First-principles data

CsTlBr₂ (R-3m, no. 166), neutral Tl self-interstitial (Tlᵢ), 28-atom cell, from the pure elements by GGA-PBEsol → formation energy 1.59 eV
strontium zincate (10-10) (P3₁21, no. 152), 16.3 Å film by r²SCAN → ionization energy 4.41 eV
reidite (zirconium(IV) silicate), substitutional Au impurity at the Zr site (Au_Zr), 12.5% Au by HSE → lattice constant a 4.718 Å, lattice constant c 10.64 Å, mean distance from the doped site to its 8 nearest neighbours 2.287 Å, change in volume per atom 0.979 %
Bi₄Ta₂O₁₁ (P-1, no. 2), substitutional Zn impurity at the Bi site (Zn_Bi) (site 3 of 4), 1 in 8 by HSE → lattice constant a 6.524 Å, lattice constant b 7.631 Å, lattice constant c 9.946 Å, mean distance from the doped site to its 7 nearest neighbours 2.385 Å, change in volume per atom -2.430 %
Tl₂Cu₂ZrS₄ (010) (C2/m, no. 12), 7.4 Å film by PET-MAD-S 1.6 (machine-learned potential) → surface energy 0.46 J/m²
nickel orthovanadate (Cmce, no. 64), substitutional Ti impurity at the vanadium site (Ti_V), 1 in 4 by r²SCAN → lattice constant a 5.862 Å, lattice constant b 11.39 Å, lattice constant c 8.202 Å, mean distance from the doped site to its 4 nearest neighbours 1.841 Å, change in volume per atom -0.002 %
Rh6PtGa (C2/m), neutral Pt vacancy, 32-atom cell by HSE → density of states within about 0.4 eV of the Fermi level 0.727 states/eV per atom
Ta3WRu2 (Imma), (001) surface, 20.1 Å film by HISS → work function 5.03 eV